Computed values

Calculations on Fe6CoIr (P4/mmm) with r2SCAN meta-GGA yield a ħω_p (intraband, unscreened) of 5.27 eV, a lowest plasmon energy of 15.97 eV, a −ε_1/ε_2 at 633 nm of 0.16, a solar absorptance α_s (opaque) of 37 %, a daylight transmittance of a 10 nm film of 21 % and a width of the energy range where the principal components of Re ε differ in sign of 0.00 eV.

With r2SCAN meta-GGA, we obtain for Ba2Ag15Ga2 (R-3m) a worst-axis ρ_0λ of 22.9 ×10⁻¹⁶ Ω m².

Calculations on Cr2Pu5S12 (C2/m) with r2SCAN meta-GGA yield a net magnetization of 1.47 μB/atom.

With r2SCAN+rVV10, we obtain for Zn2HfCl8 (C2/m) a splitting of the top two valence bands of 0.07 eV.

Calculations on Sc3MgFe (Pmma) with r2SCAN meta-GGA yield a worst-axis ρ_0λ of 30.4 ×10⁻¹⁶ Ω m².

Calculations on ZrNiRhIn (F-43m) with r2SCAN meta-GGA yield a formation energy of -0.60 eV/atom.

Calculations on Y2Ga6Al (P-3m1) with r2SCAN meta-GGA yield a V_zz at the Y nucleus of 1.04 ×10²¹ V/m², a quadrupole asymmetry parameter for yttrium of 0.00, a V_zz at the Ga nucleus of -4.76 ×10²¹ V/m², a quadrupole asymmetry parameter for gallium of 0.95, an absolute value of the nuclear quadrupole coupling constant of gallium of 19.7 MHz and a highest-frequency Ga NQR line of 11.2 MHz.

With r2SCAN meta-GGA, we obtain for Ag5In2F12 (C2/m) a magnetisation μ_0M of 0.044 T.

Calculations on Ca2PdZn2 (C2/c) with r2SCAN meta-GGA yield a R(450 nm) of 55 %, a R(550 nm) of 67 %, a R(633 nm) of 72 % and a R(650 nm) of 73 %.

Calculations on Pd8AgAs2 (C2/m) with r2SCAN meta-GGA yield an As 4p PDOS per atom integrated over occupied states of 3.3 and a DOS-weighted average of E − E_F over occupied As 4p states of -5.18 eV.

Calculations on ScHfAu (C2/m) with r2SCAN meta-GGA yield an ε′(633 nm) of -1.5 and an imaginary dielectric function ε_2(633 nm) of 18.

Calculations on Ta2CrRu5B2 (P4/mbm) with r2SCAN meta-GGA yield a B 2p PDOS per atom integrated over occupied states of 2.5 and a DOS-weighted average of E − E_F over occupied B 2p states of -4.78 eV.